An H atom (neighbours Zn at 1.59 Å (which has 3 O), Zn at 1.68 Å (3 O); nearest O at 2.51 and 2.57 Å) at an O vacancy holding one H (charge 0; as H on metal; the missing O was bonded to 2 In and 2 Zn; nearest metals Zn at 1.7 Å, Zn at 1.7 Å, In at 2.7 Å, Ga at 3.0 Å and In at 3.2 Å) in a-InGaZnO4 model prepared by cooling at 270 K/ps was studied in r2SCAN (remark: not checked against measurements; a learned potential made the glass; the structure isn't a minimum in HSE06; it may ionize in a larger cell; this form is never the stable one in HSE06), where its Fermi contact term of the ¹H hyperfine interaction equals 10.8 MHz, its principal value of A(¹H) with the smallest magnitude equals 9.4 MHz, its middle eigenvalue of the ¹H hyperfine matrix (ordered by magnitude) equals 10.2 MHz and its largest-magnitude principal value of the ¹H hyperfine tensor equals 12.6 MHz.